Q: What does transition-state theory on optB88-vdW//r²SCAN+rVV10 (no better than guessing on published processes) give for the initial uptake of (1,3-cyclohexadiene)(methylcyclopentadienyl)iridium with no inhibitor on bare Ru(0001) versus amorphous SiO2 with 4.1 OH per nm² (precursor at 10 Pa) (remark: r2SCAN+rVV10 missed its lab check on sticking probabilities; first steps on ideal surfaces, not a film's selectivity; one patch of a glass that a learned potential made; the limits are for a further step that takes 1 s or no time; the slab has a lower form; this approach missed its lab check on selectivity; uptake on Ru(0001) may be too high)?
A: The lower limit of log10 of the uptake rate on Ru(0001) over that on SiO2 (150 °C) is 0.0, the lower limit of log10 of the uptake rate on Ru(0001) over that on SiO2 (250 °C) is 1.8, the lower limit of log10 of the uptake rate on Ru(0001) over that on SiO2 (350 °C) is 2.5, the upper limit of log10 of the uptake rate on Ru(0001) over that on SiO2 (150 °C) is 2.9, the upper limit of log10 of the uptake rate on Ru(0001) over that on SiO2 (250 °C) is 6.0 and the upper limit of log10 of the uptake rate on Ru(0001) over that on SiO2 (350 °C) is 7.6.